Simulation summary

Li3Cu2Al5S10 [I-42d] was studied in r2SCAN (remark: or more), where its hole mass in the heaviest direction equals 50 mₑ.